{"formula": "cubic BaPbMo2O6", "sg": "Fm-3m, #225", "xc": "HSE06 hybrid DFT", "bulk modulus [GPa]": 207}